In experiments on Cr2GaC (MAX phase, P63/mmc), the bulk modulus is 188 GPa. Calculations on chromium gallium carbide (Cr2GaC) (space group R-3m) with r2SCAN meta-GGA yield a bulk modulus of 143 GPa.
Calculations on intermetallic Mo4Ru (space group C2/m) with r2SCAN meta-GGA yield an elastic constant (C11) of 421 GPa, an elastic constant (C12) of 217 GPa, an elastic constant (C13) of 200 GPa, an elastic constant (C22) of 408 GPa, an elastic constant (C23) of 180 GPa and an elastic constant (C33) of 460 GPa.